DFT results

formula & space group & method & remark & ω$_{max}$(Γ) [cm-1] \\
\hline
monoclinic Mg(HSeO$_{3}$)$_{2}$·4H$_{2}$O & C2/c & r2SCAN+rVV10 & without LO-TO splitting & 3525 \\
monoclinic VF$_{3}$·2H$_{2}$O & P2$_{1}$/c & r2SCAN+U+rVV10 & without LO-TO splitting & 3488 \\
K2NaAlH6 & Fm-3m & r²SCAN & without LO-TO splitting & 1586 \\
trigonal ZnScInF$_{6}$ & P312 & r²SCAN & without LO-TO splitting & 485 \\
orthorhombic YAuTe$_{2}$ & Amm2 & r2SCAN+rVV10 & has imaginary modes; without LO-TO splitting & 166 \\
LiGaI3 & P21/m & r2SCAN+rVV10 & without LO-TO splitting & 282 \\
orthorhombic BaHf$_{2}$F$_{11}$ & Ibam & r²SCAN & has imaginary modes; without LO-TO splitting & 603 \\
LiBaB3S6 & Cc & r²SCAN & without LO-TO splitting & 945 \\
cubic Tm$_{2}$MgSe$_{4}$ & Fd-3m & r2SCAN+rVV10 & without LO-TO splitting & 265 \\
orthorhombic Ba$_{2}$BiAlSe$_{5}$ & Cmc2$_{1}$ & r2SCAN+rVV10 & without LO-TO splitting & 396 \\
weberite-type Pr$_{3}$NbO$_{7}$ & - & r²SCAN & has imaginary modes; without LO-TO splitting & 823 \\
SmBS3 & Pna21 & r²SCAN & without LO-TO splitting & 880 \\
ZnAlON & Pca21 & r²SCAN & without LO-TO splitting & 907 \\
rhombohedral MgPt(BO$_{3}$)$_{2}$ & R-3 & r²SCAN & without LO-TO splitting & 1294 \\
trigonal CaPdSeO$_{6}$ & P312 & r²SCAN & without LO-TO splitting & 699 \\
NdRh4B4 & P4_2/nmc & r²SCAN & without LO-TO splitting & 719 \\